{"compound": "CNTiW", "space_group": "R3m, rhombohedral", "method": "PBE", "density of states N(E) averaged over approximately EF ± 0.2 eV [states/eV per atom]": 0.338, "mean carrier speed at the Fermi energy [10⁵ m/s]": 6.164}